At the r2SCAN0 level, calcite-type FeCO3 shows a calculated band gap Eg of 4.99 eV.